| formula | symmetry | system | functional | remark | result |
|---|---|---|---|---|---|
| CoFe5Mn2 | P3m1 | - | LDA | - | density of electronic states g(E) within roughly 0.4 eV on either side of the Fermi level 1.315 states/eV per atom |
| InZr2Mg | P4/mmm | zinc incorporated on the indium sublattice, 1 in 8 | r²SCAN+SOC | doubtful: it includes the strain energy of another functional's geometry | substitutional energy 0.72 eV |
| K2Ag2ZrTe4 | C222 | - | SCAN+rVV10 | - | m_h* (harmonic average over directions) 0.604 m₀ |
| Zn3MgO4 | Cmcm | (110) surface, 11.0 Å film | r²SCAN+rVV10 | - | electron affinity 3.60 eV |
| Mo3W4 | C2/m | - | EAM (force field) | - | bulk elastic modulus 292 GPa |
| Sb4Te3 | R-3m | beryllium incorporated on the antimony sublattice (6-fold site), 1 in 16 | HSE06 | - | calculated highest occupied to lowest unoccupied eigenvalue gap 0.000 eV |
| Cu5Pt5Y2 | Pmmm | neutral copper-on-yttrium antisite (18-fold site), 24-atom cell, from the pure elements | PBEsol | - | formation energy 4.60 eV |
| SnSi3C2Ge2 | Pm | neutral missing silicon atom (site 6 of 6), 32-atom cell | r²SCAN | - | density of electronic states g(E) within roughly 0.4 eV on either side of the Fermi level 0.129 states/eV per atom |
| HgCuSI | Pna2_1 | - | PBEsol | - | formation energy from the elements -0.31 eV atom⁻¹ |
| NiPd4Fe4 | I4/mmm | (001) surface, 3.6 Å film | r²SCAN | doubtful | density of electronic states g(E) within roughly 0.2 eV on either side of the Fermi level 0.815 states/eV per atom; spin polarization P close to the Fermi level -59.53 % |
| Au3Sc4Ge | R-3m | (10-10) surface, 6.8 Å film | r²SCAN+SOC | - | work function φ 3.47 eV |
| Ni4Pd | C2/m | (100) surface, 3.6 Å film | rMS-RPBEl | - | net magnetic moment μ 0.78 Bohr magnetons per atom |
| AgS2 | Fmmm | mercury incorporated on the silver sublattice, 1 in 10 | r²SCAN | - | density of electronic states g(E) within roughly 0.4 eV on either side of the Fermi level 0.179 states/eV per atom |
| AlCu3Ti4 | P4mm | neutral missing copper atom (site 3 of 3), 32-atom cell | r²SCAN | - | density of electronic states g(E) within roughly 0.4 eV on either side of the Fermi level 0.541 states/eV per atom |
| Nb2W2S3Se5 | Pm | - | rSCAN | - | density of electronic states g(E) within roughly 0.4 eV on either side of the Fermi level 0.390 states/eV per atom |
| Sc3PdNi2 | P4/mmm | - | PBEsol | - | density of electronic states g(E) within roughly 0.2 eV on either side of the Fermi level 0.607 states/eV per atom; polycrystalline shear modulus in the Voigt-Reuss-Hill approximation 44.10 GPa; Hill-averaged Young's modulus 118.0 GPa; C11 168.6 GPa; C12 90.99 GPa; C13 100.7 GPa |
| LaRu2GeN | Cmcm | - | HSEsol | - | density of electronic states g(E) within roughly 0.2 eV on either side of the Fermi level 0.350 states/eV per atom |
| Pd2Si5GeP4 | P1 | - | HSE06 | - | electron band mass 0.20 m₀ |
| SnPb5Te6 | C2/m | - | PBEsol | - | isotropic aggregate V_S 1.861 km s⁻¹; θ_D from elastic constants 191.5 K |
| In2NiPt3La2 | P3m1 | neutral nickel-on-platinum antisite (next to 3 In, 4 La, 1 Ni and 3 Pt), 32-atom cell | PBEsol | - | density of electronic states g(E) within roughly 0.4 eV on either side of the Fermi level 0.532 states/eV per atom |
| 3R-CaGe2 | R-3m | - | r²SCAN+rVV10 | doubtful: it includes the strain energy of another functional's geometry | formation energy from the elements -0.56 eV atom⁻¹ |
| AlPt2MgBa | I-4m2 | (100) surface, 4.3 Å film | rVV10 | doubtful | density of electronic states g(E) within roughly 0.2 eV on either side of the Fermi level 0.572 states/eV per atom |
| Ir8Ni | Immm | - | SOGGA | - | density of electronic states g(E) within roughly 0.4 eV on either side of the Fermi level 1.114 states/eV per atom |
| Sc4Rh2CoPd | R-3m | (10-10) surface, 3.9 Å film | HISS | - | calculated E_g 0.00 eV |
| MoTi2P2 | P4/mbm | - | LDA | - | calculated E_g 0.00 eV |
| Mo8Ti | I4/mmm | - | PBEsol | - | formation energy from the elements -0.09 eV atom⁻¹ |
| Cr2AsPS8 | Cm | - | LDA | - | net magnetic moment μ 0.49 Bohr magnetons per atom |
| Au6Pd2Hf | C2/m | (100) surface, 11.7 Å film | r²SCAN+SOC | - | work function φ 4.66 eV |
| Nb6MoRu | I4/mmm | (100) surface, 4.5 Å film | r²SCAN | - | density of electronic states g(E) within roughly 0.2 eV on either side of the Fermi level 1.135 states/eV per atom |
| In2ZnSe4 | P-42m | neutral missing selenium atom, 28-atom cell, from the pure elements | HSE06 | doubtful: it includes the strain energy of another functional's geometry | formation energy 2.26 eV |
| RhAsTe | - | film with its surfaces parallel to the (001) planes, about 12 Å thick, with Bi for the outermost As | PBEsol | - | mean nearest-neighbour distance 2.500 angstrom; thickness between the outermost atoms 11.46 angstrom; d_NN between a substituted site and the rest of the film 2.632 angstrom |
| ZnAl5Y4 | Amm2 | - | PET-MAD-S 1.6 (machine-learned potential) | - | bulk elastic modulus 61 GPa |